In5Ru6P [Immm, orthorhombic] (in the unit cell of Ru6Al5P) was studied in HSE, where its calculated band gap equals 0.00 eV.
Within DFT-LDA, CuScSSe [C2/m, monoclinic] is found to have a calculated band gap of 0.65 eV.
Within PBEsol+DMFT, Rh3Mn2Sb [P-3m1, trigonal] ((0001)-plane biaxial strain: -1.5%) is found to have a calculated band gap of 0.00 eV.
Al2In3Sb3As2 [Cm, monoclinic] was studied in HSE, where its calculated band gap equals 0.81 eV.
Sn3S4Te2 [P3m1, trigonal] was studied in HSEsol, where its calculated band gap equals 0.00 eV.
Within r2SCAN+rVV10, SnVTi2Se8 [P3m1, trigonal] is found to have a calculated band gap of 0.00 eV.
aluminum tetraoxycarbide (Al4CO4) [Cmc2_1, orthorhombic] (uniaxial [001] strain of +0.5%) was studied in DFT-LDA, where its calculated band gap equals 3.74 eV.
Bi2ZnSe4 [R3m, rhombohedral] was studied in r2SCAN+D3(BJ), where its calculated band gap equals 0.53 eV.